PBEsol+DMFT predicts that Li substituting for Mg in MgLaNi2P2 (P-3m1) (1 in 4) has a max. long-lived d moment (PM state) of 0.061 μ_B and a largest instantaneous d-shell moment m_inst of 0.961 μ_B.

PBEsol+DMFT predicts that Ti substituting for Sc in Sc2FeCo3 (R-3m) (1 in 8) has a max. long-lived d moment (PM state) of 1.437 μ_B and a largest instantaneous d-shell moment m_inst of 2.174 μ_B.

PBEsol+DMFT predicts that the Ti(V) defect in VHfS₄ (P3̄m1) (1 out of 6) (remark: doubtful: the cells may differ in a second way, such as a distortion that only some of them made, so their differences needn't come from the stated change) has a max. long-lived d moment (PM state) of 0.977 μ_B and a largest instantaneous d-shell moment m_inst of 1.940 μ_B.

PBEsol+DMFT predicts that CoLaAs₂ (C2/m) has a max. long-lived d moment (PM state) of 0.474 μ_B and a largest instantaneous d-shell moment m_inst of 1.465 μ_B.